First-principles data

crystal & space group & functional & energy of mixing from Sr3TiAl2O9 and Ba3TiAl2O9 in the P-3m1 structure [meV/atom] \\
\hline
BaSr$_{2}$TiAl$_{2}$O$_{9}$ & P$\bar{3}$m1, #164 & PBEsol & 6.547 \\